{"compound": "a-In0.39Si0.26Sn0.26Ga0.09O1.76", "method": "r²SCAN+rVV10", "remark": "a learned potential made the glass", "material density [g/cm^3]": 5.578, "tensile modulus [GPa]": 105, "avg. CN of cations": 5.22, "bond length (mean) [Å]": 2.011, "ΔEf [eV atom⁻¹]": -2.11}
{"compound": "a-Hf0.36Al0.34Ta0.3O1.98", "method": "r²SCAN+rVV10", "remark": "a learned potential made the glass", "material density [g/cm^3]": 7.404, "tensile modulus [GPa]": 136, "avg. CN of cations": 5.74, "bond length (mean) [Å]": 1.988, "ΔEf [eV atom⁻¹]": -3.32}
{"compound": "a-Sn0.38Zn0.35In0.27O1.515", "method": "r²SCAN+rVV10", "remark": "a learned potential made the glass", "material density [g/cm^3]": 6.431, "tensile modulus [GPa]": 113, "avg. CN of cations": 5.24, "bond length (mean) [Å]": 2.069, "ΔEf [eV atom⁻¹]": -1.72}
{"compound": "a-Al0.75Si0.25OxNy (N/(N+O) = 0.42)", "method": "r²SCAN+rVV10", "remark": "a learned potential made the glass", "material density [g/cm^3]": 3.052, "tensile modulus [GPa]": 185, "avg. CN of cations": 4.27, "bond length (mean) [Å]": 1.812, "ΔEf [eV atom⁻¹]": -2.31}
{"compound": "a-Al0.62Ca0.38O1.31", "method": "r²SCAN+rVV10", "remark": "a learned potential made the glass", "material density [g/cm^3]": 2.948, "tensile modulus [GPa]": 97.1, "avg. CN of cations": 4.88, "bond length (mean) [Å]": 2.066, "ΔEf [eV atom⁻¹]": -3.28}
{"compound": "a-Zn0.74Al0.26O1.13", "method": "r²SCAN+rVV10", "remark": "a learned potential made the glass", "material density [g/cm^3]": 4.787, "tensile modulus [GPa]": 96.2, "avg. CN of cations": 4.14, "bond length (mean) [Å]": 1.931, "ΔEf [eV atom⁻¹]": -2.04}
{"compound": "amorphous Hf56Si29Sc15 oxide", "method": "r²SCAN+rVV10", "remark": "a learned potential made the glass", "material density [g/cm^3]": 6.502, "tensile modulus [GPa]": 119, "avg. CN of cations": 5.50, "bond length (mean) [Å]": 2.000, "ΔEf [eV atom⁻¹]": -3.49}
{"compound": "a-In0.46Sn0.24Zn0.2Ga0.1O1.52", "method": "r²SCAN+rVV10", "remark": "a learned potential made the glass", "material density [g/cm^3]": 6.450, "tensile modulus [GPa]": 105, "avg. CN of cations": 5.30, "bond length (mean) [Å]": 2.082, "ΔEf [eV atom⁻¹]": -1.76}